Calculated properties

Compound; Symmetry; Case; Method; Remark; Result
ScInGe2O7; C2/m, #12; random alloy; DFT (r2SCAN); -; "enthalpy of mixing 0.3 meV per atom; interaction parameter Ω 0.007 eV per shared site; mass per unit volume 4.96 g/cm³; relative volume of mixing ΔV_mix/V_Vegard -0.2 %"
V0.75Mg0.25B2; P6/mmm, #191; random alloy; DFT (r2SCAN); -; "enthalpy of mixing 5.3 meV per atom; interaction parameter Ω 0.086 eV per shared site; mass per unit volume 4.53 g/cm³; relative volume of mixing ΔV_mix/V_Vegard -1.6 %"
Ge0.619Si0.381O2; P4_2/mnm, #136; random alloy; DFT (r2SCAN); -; "enthalpy of mixing 21.1 meV per atom; interaction parameter Ω 0.269 eV per shared site; mass per unit volume 5.57 g/cm³; relative volume of mixing ΔV_mix/V_Vegard 0.1 %"
Ti0.1Zr0.9S3; P2_1/m, #11; random alloy; r2SCAN+rVV10; -; "enthalpy of mixing 3.0 meV per atom; interaction parameter Ω 0.135 eV per shared site; mass per unit volume 3.67 g/cm³; relative volume of mixing ΔV_mix/V_Vegard 0.2 %"
Y0.5Ca0.5B6; Pm-3m, #221; random alloy; DFT (r2SCAN); -; "enthalpy of mixing -9.1 meV per atom; interaction parameter Ω -0.254 eV per shared site; mass per unit volume 3.10 g/cm³; relative volume of mixing ΔV_mix/V_Vegard -0.3 %"
Ga1.25Al0.75O3; C2/m, #12; random alloy; DFT (r2SCAN); -; "enthalpy of mixing 5.0 meV per atom; interaction parameter Ω 0.053 eV per shared site; mass per unit volume 5.12 g/cm³; relative volume of mixing ΔV_mix/V_Vegard 0.0 %"
Ba0.35Sr0.65MoO4; I4_1/a, #88; random alloy; DFT (r2SCAN); -; "enthalpy of mixing 6.1 meV per atom; interaction parameter Ω 0.161 eV per shared site; mass per unit volume 4.77 g/cm³; relative volume of mixing ΔV_mix/V_Vegard 0.1 %"
In0.375Ga0.625Se; P6_3/mmc, #194; random alloy; r2SCAN+rVV10; -; "enthalpy of mixing 13.5 meV per atom; interaction parameter Ω 0.115 eV per shared site; mass per unit volume 5.20 g/cm³; relative volume of mixing ΔV_mix/V_Vegard 0.3 %"
Cu2Hg0.5Mn0.5SiS4; Pmn2_1, #31; random alloy; DFT (r2SCAN); -; "enthalpy of mixing 1.6 meV per atom; interaction parameter Ω 0.052 eV per shared site; net magnetic spin moment μ_spin 0.00 μB per atom; mass per unit volume 4.54 g/cm³; relative volume of mixing ΔV_mix/V_Vegard 0.0 %"
Mg0.9Zn0.1WO4; P2/c; random alloy; DFT (r2SCAN); -; "enthalpy of mixing -0.1 meV per atom; interaction parameter Ω -0.008 eV per shared site; mass per unit volume 6.99 g/cm³; relative volume of mixing ΔV_mix/V_Vegard 0.0 %"
Zn0.857Sn0.143Se; F-43m, #216; random alloy; DFT (r2SCAN); The cell didn't keep the structure that is given, since its atoms moved up to 1.5 Å from their sites, so its values are those of a distorted form; "enthalpy of mixing 29.5 meV per atom; interaction parameter Ω 0.481 eV per shared site; mass per unit volume 5.26 g/cm³; relative volume of mixing ΔV_mix/V_Vegard -2.3 %"
MgV0.5Cr1.5O4; Fd-3m; random alloy; r2SCAN+U; -; "enthalpy of mixing 4.0 meV per atom; interaction parameter Ω 0.075 eV per shared site; mass per unit volume 4.35 g/cm³; relative volume of mixing ΔV_mix/V_Vegard 0.1 %"
Hf0.5Zr1.5CuSb3; P-4m2; random alloy; DFT (r2SCAN); -; "enthalpy of mixing -0.1 meV per atom; interaction parameter Ω -0.002 eV per shared site; mass per unit volume 8.22 g/cm³; relative volume of mixing ΔV_mix/V_Vegard 0.0 %"
AgGaTe1.5S0.5; I-42d, #122; random alloy; r2SCAN+rVV10; -; "enthalpy of mixing 23.6 meV per atom; interaction parameter Ω 0.251 eV per shared site; mass per unit volume 5.79 g/cm³; relative volume of mixing ΔV_mix/V_Vegard -0.4 %"
LaSc0.5Rh0.5O3; Pnma, #62; random alloy; DFT (r2SCAN); -; "enthalpy of mixing -3.9 meV per atom; interaction parameter Ω -0.077 eV per shared site; mass per unit volume 6.73 g/cm³; relative volume of mixing ΔV_mix/V_Vegard -0.4 %"
Zr5ZnSn0.667Sb2.333; P6_3/mcm, #193; random alloy; DFT (r2SCAN); -; "enthalpy of mixing -8.1 meV per atom; interaction parameter Ω -0.141 eV per shared site; mass per unit volume 7.76 g/cm³; relative volume of mixing ΔV_mix/V_Vegard -0.1 %"
SnS1.744O0.256; P-3m1, #164; random alloy; r2SCAN+rVV10; -; "enthalpy of mixing 27.9 meV per atom; interaction parameter Ω 0.374 eV per shared site; mass per unit volume 4.42 g/cm³; relative volume of mixing ΔV_mix/V_Vegard 3.6 %"
SrGa2Al2O7; C2/c, #15; random alloy; DFT (r2SCAN); -; "enthalpy of mixing 3.0 meV per atom; interaction parameter Ω 0.036 eV per shared site; mass per unit volume 3.98 g/cm³; relative volume of mixing ΔV_mix/V_Vegard 0.0 %"
Sr0.25La0.75Al4; I4/mmm, #139; random alloy; DFT (r2SCAN); -; "enthalpy of mixing 3.9 meV per atom; interaction parameter Ω 0.104 eV per shared site; mass per unit volume 3.63 g/cm³; relative volume of mixing ΔV_mix/V_Vegard -0.2 %"
Y0.667Sc5.333WO12; R-3, #148; random alloy; DFT (r2SCAN); -; "enthalpy of mixing 7.2 meV per atom; interaction parameter Ω 0.232 eV per shared site; mass per unit volume 5.10 g/cm³; relative volume of mixing ΔV_mix/V_Vegard 0.2 %"
Mg0.125Zn0.875SiP2; I-42d; random alloy; DFT (r2SCAN); -; "enthalpy of mixing 5.2 meV per atom; interaction parameter Ω 0.191 eV per shared site; mass per unit volume 3.26 g/cm³; relative volume of mixing ΔV_mix/V_Vegard 0.0 %"
Sc1.25Gd0.75O3; Ia-3, #206; random alloy; DFT (r2SCAN); -; "enthalpy of mixing 43.1 meV per atom; interaction parameter Ω 0.460 eV per shared site; mass per unit volume 5.56 g/cm³; relative volume of mixing ΔV_mix/V_Vegard 0.1 %"
Mg2Ge0.743Si0.257; Fm-3m, #225; random alloy; DFT (r2SCAN); -; "enthalpy of mixing 0.0 meV per atom; interaction parameter Ω 0.000 eV per shared site; mass per unit volume 2.84 g/cm³; relative volume of mixing ΔV_mix/V_Vegard 0.0 %"
Fe0.25Pb0.75Pt3; Pm-3m, #221; random alloy; DFT (r2SCAN); -; "enthalpy of mixing 13.2 meV per atom; interaction parameter Ω 0.282 eV per shared site; mass per unit volume 18.89 g/cm³; relative volume of mixing ΔV_mix/V_Vegard 0.5 %"